compound	space group	theory	result	lab value
C₂H₆N₂O	P2₁2₁2₁	r2SCAN+rVV10 shifted to the HSE06 gap	a-axis refractive index at 589 nm 1.51; RI at 589 nm (along b) 1.61; index of refraction along c at a wavelength of 589 nm 1.62	-
stishovite (SiO₂)	-	r2SCAN shifted to the HSE06 gap	ordinary index no at 589 nm (E ⊥ c) 1.75; index of refraction along c at a wavelength of 589 nm 1.80	refractive index 1.8 (stishovite, at 589 nm, in the basal plane, synthetic), refractive index 1.826 (stishovite, at 589 nm, along c, synthetic)
BiCr2SbO8	Cmmm	r2SCAN+U shifted to the HSE06 gap	a-axis refractive index at 589 nm 2.46; RI at 589 nm (along b) 2.34; index of refraction along c at a wavelength of 589 nm 2.42	-
AlIrBr6	C2	r2SCAN+rVV10 shifted to the HSE06 gap	refractive index n for 589 nm light polarised almost normal to the a–b plane 2.14; n (λ = 589 nm, E at 3° to a) 2.26; RI at 589 nm (along b) 2.26	-